DFT results

SevenNet-l3i5 (machine-learned potential) run on monoclinic FeNiP2I2 (Pm), P = 6 GPa finished: volume = 17.1 Å³ per atom
DFT (PBEsol) run on rhombohedral In3Ga2P3As2 (R3m) (remark: doubtful: the gap is so narrow that the bands may be crossed or inverted) finished: calculated band gap = 0.06 eV